Calculated properties

C₂₈H₁₄Cl₂N₄ (space group No. 2), +1.5% (001) biaxial strain | rev-vdW-DF2 | total energy per atom referenced to zero strain 0.223 meV atom⁻¹ | mean in-plane stress (negative in compression) 0.235 GPa
filled skutterudite LaOs₄As₁₂, -2.4% [111] uniaxial strain, lateral dimensions fixed | PET-OMat-S (machine-learned potential) | total energy per atom referenced to zero strain 8.123 meV atom⁻¹ | longitudinal stress in uniaxial tension (+) or compression (−) -5.931 GPa
Mg₂GeO₄ (space group No. 122), +3% (001) biaxial strain, out-of-plane dimension fixed | rigid-ion Morse (force field) | total energy per atom referenced to zero strain 13.54 meV atom⁻¹ | mean in-plane stress (negative in compression) 5.585 GPa
orthorhombic SrZrO₃ (space group No. 62), +2.4% [100] uniaxial strain, lateral dimensions fixed | PET-OMAD-S (machine-learned potential) | total energy per atom referenced to zero strain 6.094 meV atom⁻¹ | longitudinal stress in uniaxial tension (+) or compression (−) 5.852 GPa